Computed values

Within rev-vdW-DF2, the band of the symmetric C-H stretch of CH3 bonded to Si (3 modes per cell) at the reacting site before the step O-SiMe3* + Sn(NMe2)4 → O-Sn(NMe2)3* + SiMe3(NMe2) (earlier: SiMe3(NMe2) binds at O-H and loses NMe2 as HNMe2) on α-cristobalite SiO<sub>2</sub>(101) with a single-silanol density of 4.9 nm⁻² (1.6 nm² cell) is found to have an average length of the stretching bonds of 1.103 Å.